First-principles data

Task: estimate the r2SCAN+rVV10 result for the etch step (*Ge)(*GeH)(*Si)Si(OH) + HCl(g) → (*GeH)(*Si)SiCl(OH) + *GeH (HCl breaking the Si-Ge back bond) on slab of Si₀.₅Ge₀.₅(100) with OH and H bonded to the Si and Ge atoms of each dimer, respectively, on alternating sides of the row (Si site with initial bond lengths Si–O 1.66 Å, Si–Si 2.36 Å, Si–Ge 2.39 and 2.47 Å, cleavage of the 2.39 Å bond, 1.22 nm² surface cell) (remark: one random arrangement of the alloy).
Answer: dipole moment change Δμ_z per cell (z pointing out of the surface, after minus before the step, any volatile product removed) -0.11 e Å

Task: estimate the r2SCAN on HSE06 geometries result for Zn at the Al position paired with Zn at the Al position in wurtzite aluminium nitride (charge -1, spin 1/2, about Cs symmetry, nucleus: Zn with 4 N at 1.99 to 2.04 Å, part of the defect, 2.03 Å from the atom with the most spin).
Answer: zinc-67 nuclear quadrupole coupling constant (NQCC) 20.1 MHz and Voronoi atomic spin population ρ 0.041 electrons

Task: estimate the DFT (PBEsol) result for Σ3 (111)[1-10] symmetric tilt grain-boundary diffusion of the substitutional Si–vacancy pair, vacancy on Al sites, in CsCl-type IrAl (remark: not checked against measurements).
Answer: defect segregation energy with respect to bulk IrAl (negative = bound) 0.73 eV

Task: estimate the r2SCAN with HSE06 band edges result for Mo at the Zn position in ordered inverse spinel dizinc stannate [P4₁22, tetragonal] (site 4a, first coordination shell 6 × O, average site–O distance 2.13 Å) (remark: a lower state may be missing; a further charge may be stable).
Answer: maximum stable charge state, q_max 4 e and lowest stable defect charge state 0.00 e

Q: What does r2SCAN+rVV10 with HSE06 band edges give for interstitial Cr in Ge4SeS3 [P-1] (an ordered alloy) (remark: a lower state may be missing; a charge may not be stable; a further charge may be stable)?
A: The maximum stable charge state, q_max is 3 e.

Q: What does harmonic transition-state theory on optB88-vdW//rev-vdW-DF2 give for the reaction Ru(cyclo[C(CH2CH2)CHCHCHCH])(dmpd)* → Ru(dmpd)* + cyclo[C(CH2CH2)CHCHCHCH]* on Ru(10-11) (dmpd: 2,4-dimethylpentadienyl) (remark: the same calculation in rev-vdW-DF2 missed its lab check on barriers; an adsorbate's ring lies on the surface, and has nearly left its metal)?
A: The log10(k_f/s⁻¹) at 200 °C is 10.3, the log10(k_f/s⁻¹) at 300 °C is 10.8 and the log10(k_f/s⁻¹) at 400 °C is 11.1.

Q: What does r2SCAN with semicore states give for an O atom (bonded to 3 Ga at 1.81 to 2.00 Å) in amorphous gallium zinc oxide with an atomic Ga:Zn ratio of 5:1 (defect-free, melt-quenched sample 6) (remark: such values missed their lab check; a learned potential made the glass)?
A: The ¹⁷O QCC (C_Q) is 5.06 MHz.

Q: What does ωB97X-D3(BJ) give for the gas-phase silylation Mo(N(CH3)2)4 + Si2H6 → Mo(N(CH3)2)3(SiH3) + SiH3N(CH3)2?
A: The d(Mo-N) for the reacting bond of reactant 1 is 1.93 Å, the Mayer's bond order for the reacting molybdenum-nitrogen bond in the first-listed reactant is 0.96, the Hirshfeld charge of Mo in the first reactant is 0.64 e, the length of the reacting Si–Si bond in the second reactant is 2.33 Å, the MBO of the reacting Si–Si bond in reactant 2 is 0.95 and the reaction-site Si charge in the second reactant from Hirshfeld population analysis is 0.2 e.

Q: What does DFT-LDA give for polar o-ZrO₂ co-doped with cation-site Y (6.25%) and anion-site H (3.12%) (at zero stress, single quasirandom Zr₃₀Y₂O₆₂H₂ supercell without domain walls, tensor axes: 1 long axis, 3 along P (P = 0 in fluorite)) (remark: not checked against measurements)?
A: The stiffness coefficient C11 is 384 GPa, the stiffness coefficient C22 is 383 GPa, the stiffness coefficient C33 is 367 GPa, the stiffness coefficient C23 is 132 GPa, the stiffness coefficient C13 is 127 GPa and the stiffness coefficient C12 is 161 GPa.

Q: What does r2SCAN meta-GGA give for Si:Pb (Fd-3m, [Pb] = 3.9×10²⁰ cm⁻³, 0.781% of Si sites) (without spin-orbit coupling, periodic arrangement of neutral dopant atoms, undoped bulk r2SCAN cell dimensions) (remark: not checked against measurements)?
A: The VBM shift upon doping, with host-core alignment is 0.039 eV, the fraction of spectral weight preserved at the valence band edge is 95 %, the Pb contribution to the valence band maximum is 3.4 %, the conduction-band shift ΔE_c relative to the undoped crystal, aligned at the host cores is -0.002 eV, the band-unfolding weight of the CBM state is 98 % and the Pb character at the bottom of the conduction band is 1.2 %.

Task: estimate the PBEsol on r2SCAN geometries result for Hf diffusing by the vacancy mechanism in tungsten monocarbide [P-6m2, hexagonal] (W sublattice, paired with V_W, rich limits at the elemental references or the onset of spontaneous vacancy formation, other compounds not considered) (remark: the same calculation in r2SCAN missed its lab check; may not be converged with the cell's size; diffusion in real samples may be far faster).
Answer: W-rich activation energy for diffusion via equilibrium vacancies 10.20 eV and C-rich activation energy for diffusion via equilibrium vacancies 9.71 eV

Q: What does r2SCAN meta-GGA give for a vacant Hf site paired with Ta at the Hf position in ordered Hf₀.₅Zr₀.₅O₂ [Pc, monoclinic] (polar orthorhombic phase, Hf and Zr in alternate (001) planes, charge -3, atom: O with 2 Zr at 2.05 to 2.10 Å and 1 Hf at 2.12 Å, 2.3 Å from the defect)?
A: The ground-state q_Bader(O) is -1.25 e and the defect-induced change in the Bader charge on oxygen is 0.09 e.

Task: estimate the HSE06-D3(BJ)//r2SCAN+rVV10 with a ωB97M-V cluster correction result for the etch step (*O)SiF3 + COF2(g) → *OCOF + SiF4(g) (COF2 breaking the last Si-O back bond; once the site has reacted with 2 HF) on amorphous SiO₂ with 4.1 × 10¹⁴ F atoms/cm² (initial d(Si-F) = 1.56, 1.57, 1.57 Å and d(Si-O) = 1.60 Å at the reacting Si, 1.60 Å bond broken, cell area 1.45 nm²) (remark: r2SCAN+rVV10 missed its lab check on barriers; one patch of a glass that a learned potential made; one site of one small amorphous model; the surface is metastable, as it has a lower form).
Answer: forward barrier from the adsorbed state 2.54 eV, energy of the transition state with respect to the infinitely separated reactants 2.22 eV and reverse barrier from the adsorbed products 2.39 eV

Task: estimate the r2SCAN meta-GGA result for S trapped at a vacancy of V in VSi2 [P6222] (S next to 6 Si and 1 V) (remark: rough, from a coarse k-mesh).
Answer: defect relaxation volume 8.6 Å³

Q: What does r2SCAN+rVV10 give for wurtzite AlN(0001) sandwiched between short-circuited Ru(0001) electrodes (8 cation planes thick, hcp Ru strained to fit the film, abrupt single-domain model, with 1/3 H added for each outermost cation at its top interface, at the bottom electrode) (remark: this method missed its lab check; sensitive to the k-mesh; includes any change in the interface's bonding)?
A: The Φ_n(P away from electrode) − Φ_n(P toward electrode) is -0.21 eV and the eff. screening length is -0.007 Å.

Task: estimate the harmonic transition-state theory on RPBE//rev-vdW-DF2 result for Mo(PF₃)₆* → Mo(PF₃)₅* + PF₃* on Mo(110) precovered with 3.4 I atoms/nm² (periodic surface cell of 1.75 square nanometres) (remark: an adsorbed state may be short-lived; the barrier may be too high, as the path starts above the reactants' lowest state; only an estimate, as no saddle converged).
Answer: 300 °C reverse rate constant per site at unit coverages, log10(k/s⁻¹) 10.5